Zr8AgAuIn2 (C2/m), +2% (001) biaxial strain by optB86b-vdW -> density of states within about 0.4 eV of the Fermi level 1.009 states/eV per atom
ZnRh2NiC (P4/mmm) by LDA -> formation energy -0.13 eV per atom
Ca2TaN3 (C2/c) by r²SCAN+D3(BJ)-ATM -> lowest optical phonon at the zone centre (negative if imaginary) 104.2 cm⁻¹, mean electronic relative permittivity 5.768, long-wavelength refractive index (mean over directions) 2.402
CaGa2S2Te2 (C2) by LDA -> transverse speed of sound in a polycrystal 1.846 km/s, elastic Debye temperature 204.5 K
HfTiZnGa (I-4m2) by LDA (remark: without LO-TO splitting) -> highest zone-center phonon 261 cm⁻¹
La4P3Sb (Cmmm), using the Y4P3Sb cell parameters by PBEsol -> lowest optical phonon at the zone centre (negative if imaginary) 71.80 cm⁻¹
CrV2ScN (P4/mmm) by r2SCAN (remark: doubtful: the cells may be in different spin or electronic states, so their differences needn't come from the stated change) -> density of states within about 0.4 eV of the Fermi level 1.002 states/eV per atom, highest zone-centre vibration of the computed cell 651.4 cm⁻¹
Ta2NiIrPt2Zn2 (C222) by LDA -> volume 14.1 Å³ per atom
BaN2 (C2/c), on the lattice of RaN2 by PBEsol -> lowest optical phonon at the zone centre (negative if imaginary) 71.81 cm⁻¹
KLi2SbSeS3 (Cm) by PBEsol -> longitudinal speed of sound in a polycrystal 3.793 km/s, transverse speed of sound in a polycrystal 2.102 km/s, elastic Debye temperature 241.4 K
AlPSiS (P3m1) by HSE06+D3 -> lattice constant a 3.538 Å, lattice constant c 7.944 Å, density 2.277 g/cm³, mean distance to the nearest neighbour 2.279 Å
AlB2N3 (I-4m2), +2.25% biaxial strain in (110), no Poisson relaxation by LAK -> energy relative to the unstrained cell 15.34 meV/atom, mean in-plane stress, positive in tension 15.27 GPa
Cu4SiGeTe6 (Cm) by PBEsol -> lowest optical phonon at the zone centre (negative if imaginary) 40.13 cm⁻¹
Hf2ZrCrN2 (Amm2) by HISS -> magnetic moment 0.39 μB per atom
Mo2Sn3Sb (Fmm2) by LDA -> density of states within about 0.2 eV of the Fermi level 0.500 states/eV per atom
CoNiAl2 (P4/mmm), using the CoNiZn2 cell parameters by HSE06 -> density of states within about 0.2 eV of the Fermi level 0.204 states/eV per atom, spin polarisation near the Fermi level 12.26 %, largest spin moment on one atom 1.349 μB
HfZrSi2O8 (I-4), +2.4% biaxial strain in the (001) plane by PBEsol -> energy relative to the unstrained cell 16.67 meV/atom, mean in-plane stress, positive in tension 11.10 GPa
SrCa4CdS6 (C2/m) by HSE06 -> lowest optical phonon at the zone centre (negative if imaginary) 59.87 cm⁻¹
Ca2InSbO6 (C2/m), -1.6% (100) biaxial strain by r2SCAN -> lattice constant a 9.706 Å, lattice constant b 5.558 Å, lattice constant c 5.532 Å, density 5.523 g/cm³, mean distance to the nearest neighbour 2.047 Å, shortest distance from O to its first shell of neighbours 1.960 Å
PdGaO2 (R-3m) by HSE06 -> calculated band gap 0.00 eV
Sr3GeN3 (R-3) by PBEsol -> lowest optical phonon at the zone centre (negative if imaginary) 87.16 cm⁻¹
AlGeP (R3m) by SevenNet-0 (machine-learned potential) -> formation energy -0.39 eV per atom
SrAuSi (Pmma) by optPBE-vdW (remark: doubtful: it includes the strain energy of another functional's geometry) -> formation energy -0.62 eV per atom
AgSnSb (F-43m), +0.75% uniaxial strain along [001] by PBEsol -> energy relative to the unstrained cell 0.090 meV/atom, uniaxial stress, positive in tension 0.245 GPa
Cd3Hg2STe4 (R3m) by PBEsol -> lowest optical phonon at the zone centre (negative if imaginary) 16.51 cm⁻¹
ScAlSi2O7 (C2) by r2SCAN -> density 3.475 g/cm³, mean distance to the nearest neighbour 1.688 Å, lattice constant a 6.307 Å, lattice constant b 8.121 Å, lattice constant c 4.583 Å, β of the conventional cell 102.2 °
SnPbSi (P3m1) by SevenNet-l3i5 (machine-learned potential) (remark: doubtful: it relaxed to a cell whose proportions differ from the given one's by over 8%) -> shear modulus (Hill average) 10.67 GPa, Young's modulus (Hill average) 29.30 GPa, elastic constant C11 53.02 GPa, elastic constant C12 30.35 GPa, elastic constant C13 30.29 GPa, elastic constant C33 59.58 GPa
SrLaAsS (R3m), [11-20]–[0001] shear strain: +1.8% by PBEsol -> calculated band gap 0.56 eV
ScSbNi2O6 (R3) by r2SCAN (remark: not the ground state) -> lowest optical phonon at the zone centre (negative if imaginary) 176.2 cm⁻¹
Zr2SnS6 (C2/m), using the Zr2TiS6 cell parameters by optB88-vdW -> calculated smallest direct gap 1.016 eV
Cd5ZnTe3SSe2 (Cm) by PBEsol -> formation energy -0.48 eV per atom
Al5N4Sb (I-4m2) by HSE06 -> volume 13.5 Å³ per atom